DFT results

decomposition of adsorbed Al(N(CH3)2)2F to adsorbed Al(N(CH3)2)2 and adsorbed F on CoAl(110) terminated by both Al and Co by RPBE//rev-vdW-DF2 (remark: the top lies below the separated reactants or products) => activation barrier from the adsorbed reactant 0.84 eV, energy of the transition state relative to the gas-phase reactant -0.23 eV
the reaction CH3NCH2* → CH3NCH* + H* on Co/Si-terminated CoSi(100) by RPBE//rev-vdW-DF2 => activation barrier from the adsorbed reactant 0.56 eV, energy of the transition state relative to the gas-phase reactant -0.35 eV
the reaction MoO(OH)* → MoO* + OH* on Mo(110) by r²SCAN+rVV10//rev-vdW-DF2 (remark: the same calculation in rev-vdW-DF2 missed its lab check) => activation barrier from the adsorbed reactant 0.50 eV
the reaction CH2OH* → CHOH* + H* on Ni/Si-terminated NiSi(111) by r²SCAN+rVV10//rev-vdW-DF2 (remark: the same calculation in rev-vdW-DF2 missed its lab check; the barrier may be too low, as DFT didn't follow the whole path) => activation barrier from the adsorbed reactant 1.24 eV
ring-opening reaction of cyclo[C(CH3)(O)CHCHCHCH]* to adsorbed CH3C(O)CHCHCHCH over Rh(111) by optB88-vdW//rev-vdW-DF2 (remark: the same calculation in rev-vdW-DF2 missed its lab check) => activation barrier from the adsorbed reactant 0.69 eV
the reaction SiHI3* → SiHI2* + I* on Si-terminated hexagonal MoSi2(10-11) by r²SCAN+rVV10//rev-vdW-DF2 (remark: the same calculation in rev-vdW-DF2 missed its lab check; the saddle is mainly another motion than the bond's breaking; further bonds break past the saddle) => activation barrier from the adsorbed reactant 0.19 eV, energy of the transition state relative to the gas-phase reactant -0.52 eV
SiCl3I* → SiCl3* + I* on C49 TiSi2(021) (Si-terminated, a < c < b setting) by r²SCAN+rVV10//rev-vdW-DF2 (remark: the same calculation in rev-vdW-DF2 missed its lab check) => activation barrier from the adsorbed reactant 0.25 eV, energy of the transition state relative to the gas-phase reactant -0.19 eV
reaction cyclo[C(C(C)(CH2))CCC(CH2)CHCH]* → cyclo[C(CC)CCC(CH2)CHCH]* + CH2* on Ru(10-15) by r²SCAN+rVV10//rev-vdW-DF2 (remark: the same calculation in rev-vdW-DF2 missed its lab check) => activation barrier from the adsorbed reactant 1.46 eV
CH3CHCHC(CH3)O* → CH3CCHC(CH3)O* + H* on Al/Ni-terminated NiAl(110) by r²SCAN+rVV10//rev-vdW-DF2 (remark: the same calculation in rev-vdW-DF2 missed its lab check) => activation barrier from the adsorbed reactant 0.87 eV, energy of the transition state relative to the gas-phase reactant -0.71 eV
reaction SiI* → I* + Si* on Si-terminated ZrSi2(021) (axes c < a < b) by r²SCAN+rVV10//rev-vdW-DF2 (remark: the same calculation in rev-vdW-DF2 missed its lab check) => activation barrier from the adsorbed reactant 0.49 eV
the reaction MoO2Cl2* → MoO2Cl* + Cl* on Mo/N-terminated β-Mo2N(001) by RPBE//rev-vdW-DF2 (remark: it probably has a faster way to split) => activation barrier from the adsorbed reactant 0.36 eV, energy of the transition state relative to the gas-phase reactant -3.23 eV
IrF6* → IrF5* + F* on Ir(211) by rev-vdW-DF2 (remark: this method missed its lab check) => activation barrier from the adsorbed reactant 0.00 eV, energy of the transition state relative to the gas-phase reactant -2.92 eV
Al(N(CH3)2)2I* → Al(N(CH3)2)2* + I* on the Al-terminated γ-TiAl(110) surface by rev-vdW-DF2 (remark: this method missed its lab check) => activation barrier from the adsorbed reactant 0.22 eV, energy of the transition state relative to the gas-phase reactant -2.69 eV
the reaction CH3NCH* → CH3NC* + H* on Ni-terminated δ-Ni2Si(100) (axes b < a < c) by optB88-vdW//rev-vdW-DF2 (remark: the same calculation in rev-vdW-DF2 missed its lab check) => activation barrier from the adsorbed reactant 1.13 eV
surface-mediated loss of the CH3C(O)CHC(CH2)O ligand, Cu(CH3C(O)CHC(CH2)O)* → Cu* + CH3C(O)CHC(CH2)O*, on Al-terminated θ-CuAl2(001) by optB88-vdW//rev-vdW-DF2 (remark: the same calculation in rev-vdW-DF2 missed its lab check) => activation barrier from the adsorbed reactant 0.20 eV
CH3CCHCCH3* → CH3CCHCCH2* + H* on Al/Rh-terminated RhAl(110) by optB88-vdW//rev-vdW-DF2 (remark: the same calculation in rev-vdW-DF2 missed its lab check) => activation barrier from the adsorbed reactant 0.42 eV